Task: estimate the HISS result for a 2D slab of CrTe2I (C2/m, monoclinic) (thickness 1 layer).
Answer: ionization potential (IP) 6.0 eV

Task: estimate the HSE03 result for a (010)-oriented scandium sesquiselenide surface (P21/m, monoclinic) (3.8-Å-thick slab).
Answer: ionization potential (IP) 6.5 eV

Q: What does PBEsol+D3 give for a (11-20)-oriented ordered Cd0.25Zn0.75Te surface (R3m, rhombohedral) (8.7-Å-thick slab)?
A: The ionization potential (IP) is 5.3 eV.

Task: estimate the DFT-LDA result for a (100)-oriented mercury(II) selenide surface (Pmmn, orthorhombic) (8.7-Å-thick slab).
Answer: ionization potential (IP) 5.6 eV
In the lab, HgSe (F-43m) shows an ionisation energy of 5.8 eV (photoelectric threshold).

Task: estimate the rVV10 result for a 2D slab of Sb3AsSe6 (P21/m, monoclinic) (2 ML).
Answer: ionization potential (IP) 5.0 eV

Task: estimate the HSE06 hybrid DFT result for a (001)-oriented TiVO4 surface (P21/m, monoclinic) (17.9-Å-thick slab).
Answer: ionization potential (IP) 6.3 eV

Task: estimate the r2SCAN meta-GGA result for a (100)-oriented CsRbOsO4 surface (I-4, tetragonal) (16.6-Å-thick slab).
Answer: ionization potential (IP) 4.6 eV

Task: estimate the WC result for a (110)-oriented RbTlO surface (C2/m, monoclinic) (10.6-Å-thick slab).
Answer: ionization potential (IP) 2.5 eV